Simulation summary

zircon-type hafnium silicate, $\mathrm{Y_{Hf}}$-$\mathrm{H_{i}}$, charge -1, spin 1/2, about C1 symmetry, nucleus: H with 2 Si at 1.87 to 1.97 Å, 4 O at 1.90 to 2.11 Å and 1 Y at 2.71 Å, part of the defect and with the most spin
functional: HSE
remark: this charge is never the stable one
¹H HFC A$_{xx}$ (principal value of smallest magnitude): 1224 MHz
¹H principal hyperfine coupling constant (intermediate in magnitude): 1233 MHz
largest-magnitude principal value of the ¹H hyperfine tensor: 1242 MHz

hafnium oxide (space group Pca2$_1$, orthorhombic), $\mathrm{Y_{Hf}}$-$\mathrm{H_{i}}$, charge +1, spin 1/2, about C1 symmetry, nucleus: H with 1 O at 0.97 Å, 2 Hf at 2.42 Å and 1 Y at 2.75 Å, part of the defect, 2.98 Å from the atom with the most spin
functional: HSE
remark: the electron may be partly the host's own
¹H HFC A$_{xx}$ (principal value of smallest magnitude): -1.44 MHz
¹H principal hyperfine coupling constant (intermediate in magnitude): -3.37 MHz
largest-magnitude principal value of the ¹H hyperfine tensor: 4.60 MHz

cubic Y2O3 (space group Ia-3), interstitial H next to interstitial O, charge 0, spin 1/2, about C1 symmetry, nucleus: H with 1 O at 0.98 Å and 3 Y at 2.38 to 2.70 Å, part of the defect, 4.68 Å from the atom with the most spin
functional: HSE
remark: this charge is never the stable one
¹H HFC A$_{xx}$ (principal value of smallest magnitude): -0.58 MHz
¹H principal hyperfine coupling constant (intermediate in magnitude): -0.67 MHz
largest-magnitude principal value of the ¹H hyperfine tensor: 1.25 MHz

gallium phosphide, $\mathrm{O_{P}}$-$\mathrm{H_{i}}$, charge +1, spin 1/2, about Cs symmetry, nucleus: H with 1 O at 0.99 Å, part of the defect, 2.19 Å from the atom with the most spin
functional: HSE
remark: this charge is never the stable one
¹H HFC A$_{xx}$ (principal value of smallest magnitude): 29.7 MHz
¹H principal hyperfine coupling constant (intermediate in magnitude): -38.2 MHz
largest-magnitude principal value of the ¹H hyperfine tensor: -38.8 MHz